First-principles data

hybrid DFT (HSE06) gives rhombohedral La3NdO6 in R-3 (remark: 4f moments left out) a magnetic moment of 0.00 μB per atom.

DFT (r2SCAN) gives orthorhombic Ti2VRh5 in Pbam a formation energy of -0.71 eV per atom.

DFT (r2SCAN) gives tetragonal ordered Sn0.5Si0.5S2 in I-4 a magnetic moment of 0.00 μB per atom.

DFT (r2SCAN) gives the (110) facet of cubic BaThO3 in Pm-3m a surface energy of 0.63 J/m².

r2SCAN+rVV10 predicts that Nb2CAs MAX phase has a magnetic moment of 0.00 μB per atom.

G0W0 from r2SCAN (with r2SCAN's spin-orbit coupling added) predicts that tetragonal ordered BeGe0.5Si0.5P2 in I-4 has a calculated least direct gap by G0W0 with spin-orbit coupling of 2.12 eV and a calculated excess of the least direct gap over the band gap by G0W0 with spin-orbit coupling of 0.34 eV.

r2SCAN+U gives triclinic In7V8MoO28 in P1 a formation energy of -2.20 eV per atom.

DFT (r2SCAN) gives orthorhombic Tb5As4Te in Immm a shear modulus of 54 GPa and a Young's modulus of 133 GPa.

DFT (r2SCAN) predicts that tetragonal ordered Mg0.5Cd0.5Se in P-4m2 has a density of 4.44 g/cm³, an energy above competing phases of 5 meV/atom and a cohesive energy of 3.07 eV/atom.

DFT (r2SCAN) predicts that hexagonal Ba2Al2I in P63/mmc has a magnetic moment of 0.00 μB per atom.

DFT (r2SCAN) predicts that HgB4O7 in Pmn21 has a depth of the self-trapped hole's level of 1.97 eV and a hole self-trapping energy of 0.80 eV.

DFT (r2SCAN) predicts that trigonal Ga3SiCN3 in P3m1 (remark: no self-trapped carrier was found) has a hole self-trapping energy of 0.00 eV.

DFT (r2SCAN) gives the (111) surface of Sc2PdAg in Fm-3m a surface energy of 1.36 J/m².

DFT (r2SCAN) gives interstitial H in Sc5Si3 in P63/mcm a binding energy of one added H atom of 1.02 eV, a volume that one added H atom takes up of -2.5 Å³ and a change of the cell's net moment with one H atom added of 0.00 μB.

DFT (r2SCAN) gives a neutral N vacancy in TiVN2 in P4/mmm a change of the net moment by a vacancy of 0.00 μB.

DFT (r2SCAN) predicts that orthorhombic Zr2BN in Cmcm has a volume of 12.9 Å³ per atom.

DFT (r2SCAN) gives Y4Hf4N7F in R3m (no spin) a volume of 13.0 Å³ per atom.

r2SCAN+rVV10 predicts that cubic ordered Cd0.75Zn0.25Te in P-43m has a density of 5.77 g/cm³, an energy above competing phases of 8 meV/atom and a cohesive energy of 2.47 eV/atom.

derived from HSE06, and from the study of doping limits (r2SCAN+rVV10, against HSE06's band edges) gives CdZn3Te4 in P-43m a span between the two doping limits of 2.29 eV.

r2SCAN+rVV10 predicts that SrRhSn4 in Cmcm has a volume of 24.6 Å³ per atom.

G0W0 with the Bethe-Salpeter equation (from r2SCAN) predicts that spinel ZnGa2O4 in Fd-3m (remark: estimated for the indirect exciton, with the direct one at 5.08 eV) has a calculated optical gap by G0W0 and the Bethe-Salpeter equation of 4.82 eV.

DFT (r2SCAN) predicts that AgBiI4 in Imma has a holes' distance to the next band at their edge of 0.03 eV.

DFT (r2SCAN) predicts that the (121) facet of tetragonal FeNi4 in I4/m (remark: on (121), O next to Fe, H to Fe and Ni) has a barrier to splitting adsorbed H2O in r2SCAN of 0.82 eV, a barrier to splitting gaseous H2O in r2SCAN of 0.28 eV and a transition-state energy for splitting H2O in r2SCAN of 0.278 eV.

DFT (r2SCAN) gives CuAu5Si in P4/mmm a density of 15.11 g/cm³, an energy above competing phases of 31 meV/atom and a states at Fermi level of 0.30 per eV per atom.